Calculations on the gas-phase ion-pair formation e⁻ + AlMe2(Me-amd) → AlMe(Me-amd)⁺ + CH3⁻ + e⁻ (Me-amd: N,N'-dimethylacetamidinato) with PBE0-D3(BJ)//ωB97X-D3(BJ) (remark: not checked against measurements) yield a thermochemical threshold E$_{th}$(0 K) of 8.55 eV.
Calculations on the electron-induced heterolytic dissociation TaF$_{5}$(OH$_{2}$) → TaF$_{5}$⁻ + H$_{2}$O⁺ in the gas phase with B2GP-PLYP-D3(BJ)//ωB97X-D3(BJ) (remark: not checked against measurements) yield a thermochemical threshold E$_{th}$(0 K) of 12.29 eV.
Calculations on the formation of the Sb(SH)⁺/SH⁻ ion pair in electron collisions with free Sb(SH)$_{2}$ molecules with CCSD(T)//ωB97X-D3(BJ) (remark: not checked against measurements) yield a thermochemical threshold E$_{th}$(0 K) of 8.00 eV.
With r2SCAN-D4//ωB97X-D3(BJ), we obtain for the gas-phase dissociative ionization e⁻ + AlMe2(CH2Ph) → AlMe(CH2Ph)⁺ (rearranged) + CH3 + 2 e⁻ (remark: not checked against measurements) a thermochemical threshold E$_{th}$(0 K) of 9.06 eV.
Calculations on the gas-phase dissociative ionization e⁻ + GeF(NH2)3 → GeF(NH2)2 + NH2⁺ + 2 e⁻ with B2GP-PLYP-D3(BJ)//ωB97X-D3(BJ) (remark: not checked against measurements) yield a thermochemical threshold E$_{th}$(0 K) of 14.87 eV.
Calculations on the gas-phase ion-pair formation e⁻ + InMe2(tBu) → InMe2⁻ + tBu⁺ + e⁻ with r2SCAN-D4//ωB97X-D3(BJ) (remark: not checked against measurements) yield a thermochemical threshold E$_{th}$(0 K) of 7.46 eV.
With B2GP-PLYP-D3(BJ)//ωB97X-D3(BJ), we obtain for the gas-phase dissociative ionization e⁻ + MoO2Cl2(SMe2) → MoOCl2(SMe2)⁺ + O + 2 e⁻ (remark: not checked against measurements) a thermochemical threshold E$_{th}$(0 K) of 12.93 eV.
Calculations on the electron-induced dipolar dissociation of gaseous VO$_{2}$Br into Br⁻ and VO$_{2}$⁺ with ωB97M-V//ωB97X-D3(BJ) (remark: not checked against measurements) yield a thermochemical threshold E$_{th}$(0 K) of 8.92 eV.